Calculated properties

NaAsF6 [No. 225] by r2SCAN -> average volume per atom 16.1 A^3/atom
BiAlCl6 [No. 163] by HSE06 -> calculated minimum direct band gap 4.71 eV
Sr2Pr5Pt7 [Cmcm] by r2SCAN+rVV10 -> net transport spin polarization along the majority-spin direction 0.0 %, root mean square Fermi velocity 4.97 10⁵ m/s, minimum directional plasma frequency 0.96 eV, ρ × λ 19.3 10⁻¹⁶ Ω m², ρλ along the best axis 13.2 10⁻¹⁶ Ω m², ρ0λ along the worst transport axis 186.6 10⁻¹⁶ Ω m²
LiNiF4 [No. 65] by r2SCAN -> E_form -2.39 eV/atom
cubic KTaO3 by r2SCAN -> clamped-ion dielectric permittivity ε(∞) 4.91, lowest optical phonon frequency -20 cm^-1, highest phonon frequency at Γ with the non-analytical term correction 798 cm^-1, largest principal refractive index 2.22, largest principal Born effective charge of Ta 8.55 e; vs experiment: electronic permittivity = 4.592
BiSI [No. 62] by r2SCAN+rVV10 with independent particles and r2SCAN+rVV10's gap, at long wavelengths -> IPA birefringence Δn(0) in the static limit 0.265, index of refraction n(λ → ∞) at the independent-particle level 2.93
AgCdTaS4 [No. 23] by DD-r2SCANH with spin-orbit coupling -> calculated band gap Eg 3.27 eV
LiBiMgO4 [No. 74], temperature: 300 by r2SCAN -> r2SCAN BTE 4ph share of heat-carrying phonon scattering at T = 300 K 4 %, r2SCAN BTE mean free path Λ50 at 50% thermal conductivity accumulation at 300 K 26.6 nm
Au4Sn5 [R3m] by PBEsol -> average volume per atom 23.2 A^3/atom
RbVB2O6 [Pmn21] by r2SCAN -> hydrostatic piezoelectric coefficient dh 5.2 pC/N, lowest principal piezoelectric d coefficient (E ∥ polar axis) -1.8 pC/N, max. piezoelectric shear coefficient d_shear 5.4 pC/N, maximum thickness-shear mode (TSM) coupling k² 0.9 %
Cs2BaMgCl6 [No. 225] by r2SCAN+rVV10 -> theoretical density 3.29 g/cm³, E_hull (compound itself excluded from the hull) 50 meV/atom, cohesive energy per atom 3.85 eV/atom
AgSnBSe4 [I-4] by GW (G0W0@r2SCAN) -> calculated band gap Eg 2.15 eV
BaSrHfGeO6 [No. 47] by r2SCAN+rVV10 -> theoretical density 7.48 g/cm³, E_hull (compound itself excluded from the hull) 45 meV/atom, cohesive energy per atom 6.31 eV/atom
Ca13Mg8Te7O42 [No. 8] by r2SCAN -> clamped-ion dielectric permittivity ε(∞) 3.43, frequency of the lowest Γ-point optical mode 20 cm^-1, highest phonon frequency at Γ with the non-analytical term correction 795 cm^-1, average polar-mode frequency ⟨ω⟩ 62 cm^-1
RhReAs2Te2 [P21212] by r2SCAN+rVV10 -> theoretical density 9.54 g/cm³, E_hull (compound itself excluded from the hull) 40 meV/atom, cohesive energy per atom 4.49 eV/atom
AgAuBr2Cl2 [No. 15] by r2SCAN, averaged at 300 K -> mean hole effective mass mh* 3.25 mₑ
HfGa [No. 63] by r2SCAN -> E_form -0.60 eV/atom
Y2Rh3PdPb2 [No. 115] by r2SCAN -> E_form -0.62 eV/atom
LiAu2 [Immm] by PBEsol -> intrinsic resistivity at 300 K 4.4 uOhm cm
LiMg2Tl [No. 225] by phonons alone in r2SCAN, at 300 K -> mean free path of conduction electrons at 300 K with the r2SCAN meta-GGA 9.8 nm
Hf4N3Cl2 [No. 160] by r2SCAN+rVV10 -> theoretical density 10.50 g/cm³, cohesive energy per atom 6.69 eV/atom, electronic density of states at the Fermi level N(EF) 0.26 per eV per atom
NiIn2 [No. 140] by PBEsol, quasi-harmonic to first order -> orientationally averaged linear TEC α at T = 300 K (GGA-PBEsol) 17.6 ppm/K, average linear thermal expansion coefficient from 300 to 1000 K calculated with PBEsol 18.1 ppm/K, mode-averaged Grüneisen parameter at 300 K calculated with the PBEsol functional 2.06, PBEsol thermal pressure coefficient at 300 K 4.62 MPa/K
γ-ZrH [No. 131] by r2SCAN -> r2SCAN square-wire resistivity ρ (w = 8 nm, T = 300 K) 21.1 uOhm cm
TlFeS2 [C2/m] by r2SCAN+rVV10 -> theoretical density 5.75 g/cm³, E_hull (compound itself excluded from the hull) -31 meV/atom, cohesive energy per atom 3.92 eV/atom; vs experiment: TlFeS2 (raguinite): density = 6.33 g/cm³ (from X-ray cell)